Calculated properties

Q: What does DFT-HSE06 give for AlPO4 in P2_1 ((001)-plane biaxial strain: +2.4%)?
A: The calculated band-gap energy is 7.23 eV.
Experimentally, unstrained AlPO4 (phase not stated) has an optical gap of 8.1 eV.

Task: estimate the r²SCAN+SOC result for Sc4CS2 in Cmmm.
Answer: calculated band-gap energy 0.00 eV

Task: estimate the DFT-r2SCAN result for WSiC2 in Pmc21 (on the lattice of TiSiC2).
Answer: calculated band-gap energy 0.00 eV

Task: estimate the DFT (LDA) result for Ga2Se2Te in Immm.
Answer: calculated band-gap energy 0.00 eV